crystal	symmetry	method	result
Mg2CdO3	P-3m1	r2SCAN+rVV10	D_calc 5.53 g/cc; signed distance to the hull of all other phases (positive above) 53 meV per atom; cohesion energy 4.65 eV atom⁻¹
BaCr3(P2O7)2	P21/c	r2SCAN+U	D_calc 3.75 g/cc; signed distance to the hull of all other phases (positive above) 40 meV per atom
Mn4Sb2O9	P-3c1	r2SCAN	D_calc 5.74 g/cc; signed distance to the hull of all other phases (positive above) 77 meV per atom; cohesion energy 4.68 eV atom⁻¹
silicon monoselenide	Pnma	optB86b-vdW	D_calc 4.13 g/cc; signed distance to the hull of all other phases (positive above) 148 meV per atom; electronic DOS g(E_F) 0.03 per eV per atom
Mn3OF5	C2/m	r2SCAN	D_calc 4.14 g/cc; signed distance to the hull of all other phases (positive above) 15 meV per atom; cohesion energy 4.61 eV atom⁻¹
Zr3BiTe	P21/m	r2SCAN+rVV10	D_calc 8.25 g/cc; signed distance to the hull of all other phases (positive above) 20 meV per atom; cohesion energy 5.28 eV atom⁻¹; electronic DOS g(E_F) 0.57 per eV per atom
SrRhBi	P21/c	r2SCAN+rVV10	D_calc 8.15 g/cc; signed distance to the hull of all other phases (positive above) 62 meV per atom; cohesion energy 4.06 eV atom⁻¹; electronic DOS g(E_F) 0.25 per eV per atom
Mg3Zr3N	Fd-3m	r2SCAN	D_calc 4.58 g/cc; signed distance to the hull of all other phases (positive above) 93 meV per atom; cohesion energy 4.36 eV atom⁻¹; electronic DOS g(E_F) 0.68 per eV per atom